Q: What does r²SCAN give for MoSi2-type Au₂Al in #139?
A: The volume per atom is 16.4 Å^3/atom.

Task: estimate the r²SCAN result for La2CuGa3 in P6/mmm.
Answer: volume per atom 23.3 Å^3/atom

Q: What does r2SCAN+rVV10 give for Cs8Rb2AgCu4Nb4AsTe20 in C2?
A: The volume per atom is 38.4 Å^3/atom.

Q: What does r²SCAN give for calciolangbeinite (K₂Ca₂(SO₄)₃) in #19?
A: The volume per atom is 14.4 Å^3/atom.

Task: estimate the r²SCAN result for TaCoNi₂ intermetallic in #63.
Answer: volume per atom 11.9 Å^3/atom

Q: What does GGA-PBEsol give for Tl2HfO3 in Cmcm?
A: The volume per atom is 18.2 Å^3/atom.

Q: What does r²SCAN give for Y₅Ni₂Au₃Pb₅ intermetallic in #44?
A: The volume per atom is 24.8 Å^3/atom.

Task: estimate the r2SCAN+rVV10 result for Al2 Ca1 Ge1 Tb2 Te8 in #11.
Answer: volume per atom 33.8 Å^3/atom

Q: What does r²SCAN give for Ba2 Cl2 H4 Sr1 in #139?
A: The volume per atom is 21.2 Å^3/atom.

Task: estimate the r²SCAN result for Cu4S3 in R-3m.
Answer: volume per atom 15.9 Å^3/atom

Q: What does r2SCAN+rVV10 give for the strontium lutetium gallium sulfide SrLuGa₃S₇ in #159?
A: The volume per atom is 23.0 Å^3/atom.

Task: estimate the r2SCAN+rVV10 result for Ge30 Mo1 Na1 Se24 Te8 in #160.
Answer: volume per atom 24.3 Å^3/atom

Task: estimate the r²SCAN result for the hafnium vanadium molybdenum silicide Hf₂VMoSi₂ in #115.
Answer: volume per atom 16.2 Å^3/atom

Q: What does r²SCAN give for CrTiN2 in I41/amd?
A: The volume per atom is 9.2 Å^3/atom.

Task: estimate the r²SCAN result for the strontium ruthenium silicide SrRu₂Si₂ in #139.
Answer: volume per atom 18.4 Å^3/atom

Q: What does r²SCAN give for Nd6GeV5O24 in Imm2?
A: The volume per atom is 14.6 Å^3/atom.